Simulation summary

Ga4NbZr [P6/mmm] / rev-vdW-DF2 / density of states within about 0.2 eV of the Fermi level 0.914 states/eV per atom
ordered MoS0.5Se1.5 [Cm], at 1 gigapascals / rev-vdW-DF2 / volume 19.9 Å³ per atom
Ruddlesden–Popper Sr3V2O7 [I4/mmm], +3.6% uniaxial strain along [100] / WC / density of states within about 0.4 eV of the Fermi level 0.381 states/eV per atom / spin polarisation near the Fermi level 36.37 % / largest spin moment on one atom 0.581 μB
Ni4CoPd [Pmmm] / PBEsol / density 9.922 g/cm³ / mean distance to the nearest neighbour 2.423 Å / lattice constant a 2.530 Å / lattice constant b 3.486 Å / lattice constant c 7.591 Å / mean distance from the Pd site to its 12 nearest neighbours 2.563 Å
RbSc2TlSe4 [P-6m2] / PET-OMAD-S (machine-learned potential) / volume 25.7 Å³ per atom
6R-TaS2 [R3m], +3.6% shear strain between [11-20] and [0001] / LDA / density of states within about 0.2 eV of the Fermi level 0.595 states/eV per atom
Ta2ScLuO8 [P2], biaxially strained by +1.5% in the (100) plane / PBEsol / volume 12.2 Å³ per atom
TiVSn2S8 [P2/m] / r2SCAN+D3(BJ) / volume 20.8 Å³ per atom
Al2CdZnCu4Te8 [Amm2] / PBEsol / density of states within about 0.4 eV of the Fermi level 0.448 states/eV per atom
V6RhPd [Pm-3] / MACE-MPA-0 (machine-learned potential) / shear modulus (Hill average) 71.84 GPa / Young's modulus (Hill average) 190.2 GPa / elastic constant C11 288.4 GPa / elastic constant C12 125.7 GPa / elastic constant C44 66.11 GPa / Poisson's ratio (Hill average) 0.324
Ti3SbO2 [P-3m1], at 12 gigapascals / optB88-vdW / density of states within about 0.2 eV of the Fermi level 0.792 states/eV per atom
AlCuLa [P-6m2] / RPA@r2SCAN / energy of formation -0.31 eV per atom